formula & system & method & remark & d(Ge–Cl) of the new bond in the product [Å] \\
\hline
Si$_{0.5}$Ge$_{0.5}$(100)-(2×1):H (1 H per dimer atom) & reaction Ge-H* + MoCl5 → Ge-Cl* + MoHCl4, 1.22 nm² supercell & r²SCAN+rVV10 & one random arrangement of the alloy & 2.19 \\